According to r2SCAN meta-GGA, β-CuNa2P2O7 has a percent expansion of the a axis for 1% volume expansion of 0.32, a per cent change in b-axis length for a unit-cell volume change of 1 per cent of 0.34 and a percent expansion of the c axis for 1% volume expansion of 0.47.

According to r2SCAN meta-GGA, MnCo6Al5 (Cmmm) has a percent expansion of the a axis for 1% volume expansion of 0.35, a per cent change in b-axis length for a unit-cell volume change of 1 per cent of 0.35 and a percent expansion of the c axis for 1% volume expansion of 0.30.

According to r2SCAN+U, tetragonal VLaSrO4 (I4mm) has a percent expansion of the a axis for 1% volume expansion of 0.34 and a percent expansion of the c axis for 1% volume expansion of 0.33.

According to r2SCAN+U, rhombohedral Ce2SeF4 (R-3m) has a percent expansion of the a axis for 1% volume expansion of 0.28 and a percent expansion of the c axis for 1% volume expansion of 0.43.

According to r2SCAN meta-GGA, Li6TeO6 (R-3) has a percent expansion of the a axis for 1% volume expansion of 0.28 and a percent expansion of the c axis for 1% volume expansion of 0.44.

At the r2SCAN meta-GGA level, beta-Sn (I41/amd) shows a percent expansion of the a axis for 1% volume expansion of 0.34 and a percent expansion of the c axis for 1% volume expansion of 0.33.

At the r2SCAN+rVV10 level, 3R-WS2 shows a percent expansion of the a axis for 1% volume expansion of 0.09 and a percent expansion of the c axis for 1% volume expansion of 0.82.

According to r2SCAN meta-GGA, orthorhombic Rh3YSi2 (Imma) has a percent expansion of the a axis for 1% volume expansion of 0.25, a per cent change in b-axis length for a unit-cell volume change of 1 per cent of 0.38 and a percent expansion of the c axis for 1% volume expansion of 0.37.

At the r2SCAN+U level, SrV3O7 (Pmmn) shows a percent expansion of the a axis for 1% volume expansion of 0.08, a per cent change in b-axis length for a unit-cell volume change of 1 per cent of -0.03 and a percent expansion of the c axis for 1% volume expansion of 0.95.

According to r2SCAN meta-GGA, rhombohedral BiLuO2 (R-3m) has a percent expansion of the a axis for 1% volume expansion of 0.37 and a percent expansion of the c axis for 1% volume expansion of 0.27.

According to r2SCAN meta-GGA, trigonal Fe2Si (P-3m1) has a percent expansion of the a axis for 1% volume expansion of 0.32 and a percent expansion of the c axis for 1% volume expansion of 0.36.

According to r2SCAN meta-GGA, titanite-type CaGe2O5 (C2/c) has a percent expansion of the a axis for 1% volume expansion of 0.54, a per cent change in b-axis length for a unit-cell volume change of 1 per cent of 0.22 and a percent expansion of the c axis for 1% volume expansion of 0.39.

At the r2SCAN meta-GGA level, tetragonal Al4SrSb2O12 (I4/m) shows a percent expansion of the a axis for 1% volume expansion of 0.39 and a percent expansion of the c axis for 1% volume expansion of 0.22.

According to r2SCAN meta-GGA, tetragonal ZnCdGe2P4 (I-4) has a percent expansion of the a axis for 1% volume expansion of 0.34 and a percent expansion of the c axis for 1% volume expansion of 0.33.

According to r2SCAN+U, monoclinic TiLiSi2O6 (C2/c) has a percent expansion of the a axis for 1% volume expansion of 0.44, a per cent change in b-axis length for a unit-cell volume change of 1 per cent of 0.34 and a percent expansion of the c axis for 1% volume expansion of 0.31.

At the r2SCAN meta-GGA level, M-fergusonite NbLuO4 shows a percent expansion of the a axis for 1% volume expansion of 0.33, a per cent change in b-axis length for a unit-cell volume change of 1 per cent of 0.45 and a percent expansion of the c axis for 1% volume expansion of 0.27.

At the r2SCAN+rVV10 level, 2Ha-TaSe2 shows a percent expansion of the a axis for 1% volume expansion of 0.14 and a percent expansion of the c axis for 1% volume expansion of 0.73.

According to r2SCAN meta-GGA, hexagonal AlPtZr (P-62m) has a percent expansion of the a axis for 1% volume expansion of 0.40 and a percent expansion of the c axis for 1% volume expansion of 0.20.

According to r2SCAN meta-GGA, monoclinic Mg2Si5N8 (Cc) has a percent expansion of the a axis for 1% volume expansion of 0.31, a per cent change in b-axis length for a unit-cell volume change of 1 per cent of 0.34 and a percent expansion of the c axis for 1% volume expansion of 0.33.

According to r2SCAN meta-GGA, hexagonal Fe2P has a percent expansion of the a axis for 1% volume expansion of 0.31 and a percent expansion of the c axis for 1% volume expansion of 0.38.

According to r2SCAN+rVV10, trigonal Bi2Te (P-3m1) has a percent expansion of the a axis for 1% volume expansion of 0.17 and a percent expansion of the c axis for 1% volume expansion of 0.65.

At the r2SCAN meta-GGA level, monoclinic YSeO3F (P21/m) shows a percent expansion of the a axis for 1% volume expansion of 0.22, a per cent change in b-axis length for a unit-cell volume change of 1 per cent of 0.23 and a percent expansion of the c axis for 1% volume expansion of 0.42.

According to r2SCAN meta-GGA, melilite-type Be2Er2GeO7 has a percent expansion of the a axis for 1% volume expansion of 0.32 and a percent expansion of the c axis for 1% volume expansion of 0.36.

According to r2SCAN meta-GGA, double perovskite TaLa2NaO6 has a percent expansion of the a axis for 1% volume expansion of 0.25, a per cent change in b-axis length for a unit-cell volume change of 1 per cent of 0.31 and a percent expansion of the c axis for 1% volume expansion of 0.37.